Task: estimate the DFT-r2SCAN result for the (211) surface of Ca4Al6O13 (space group I-43m).
Answer: E_surf 1.45 J m⁻²

Task: estimate the r²SCAN+rVV10 result for the (110) face of Cs8Pb7HgBr24 (space group #2).
Answer: E_surf 0.23 J m⁻²

Task: estimate the DFT-r2SCAN result for the (101) face of Ba3Ge2S2 (space group #13).
Answer: E_surf 0.35 J m⁻²

Q: What does DFT-r2SCAN give for the (110) surface of TbCuSeS (space group P21/c)?
A: The E_surf is 0.61 J m⁻².

Task: estimate the DFT-r2SCAN result for the (110) face of SnGe19Si12 (space group #217) (remark: may be polar).
Answer: E_surf 1.33 J m⁻²

Task: estimate the DFT-r2SCAN result for the (111) face of Ca3Ag8PbV16O48 (space group #89).
Answer: E_surf 0.63 J m⁻²

Task: estimate the DFT-r2SCAN result for the (101) face of ScZrIr2 (space group #123).
Answer: E_surf 1.79 J m⁻²

Q: What does DFT-r2SCAN give for the (001) face of ThRu2Ge2 (space group #139) (differently terminated)?
A: The E_surf is 1.36 J m⁻².

Task: estimate the DFT-r2SCAN result for the (001) face of La5Th3Ge6 (space group #1).
Answer: E_surf 1.06 J m⁻²

Q: What does DFT-r2SCAN give for the (110) face of Nb12Si11B (space group #38)?
A: The E_surf is 1.74 J m⁻².

Task: estimate the DFT-PBEsol result for the (10-12) face of Zr5Ge3O (space group #193).
Answer: E_surf 1.88 J m⁻²

Q: What does DFT-r2SCAN give for the (31-2) face of Lu4ZrN4 (space group #12)?
A: The E_surf is 1.34 J m⁻².

Q: What does DFT-r2SCAN give for the (01-1) face of Li12Mo6O23Se (space group #1)?
A: The E_surf is 0.38 J m⁻².

Task: estimate the DFT-r2SCAN result for the (010) face of La7SnTa7MoO32 (space group #1).
Answer: E_surf 0.99 J m⁻²

Q: What does DFT-r2SCAN give for the (014) face of Mg8Rh4BeB23 (space group #6)?
A: The E_surf is 1.87 J m⁻².

Task: estimate the DFT-r2SCAN result for the (110) face of Ti2ZnBi (space group #123).
Answer: E_surf 0.58 J m⁻²